{"formula": "O vacancy in the near-interface region of crystalline monoclinic HfO₂(001) on amorphous SiO₂", "case": "in monoclinic HfO₂, 0.7 Å from interface 1, at a 2-Hf coordinated site", "xc": "HISS", "remark": "one site in one model; shallow levels aren't counted", "stable charge with the Fermi level at the VBM of monoclinic HfO2 [e]": 2, "stable charge with the Fermi level at the CBM of monoclinic HfO2 [e]": 0.00}